AlN (aluminum nitride), N monovacancy (V_N) by r2SCAN with HSE06 band edges → zero-phonon line for hole capture in charge state 0 4.27 eV, Franck–Condon shift for hole capture at charge 0 0.94 eV, mean phonon energy of the q → q + 1 hole-capture transition with q = 0 67 meV, lower bound on the HR factor for hole capture at charge 0 14.2, classical hole capture barrier (q = 0) 2.92 eV, photoluminescence peak energy for radiative recombination of a valence-band hole with the defect in charge state 0 3.32 eV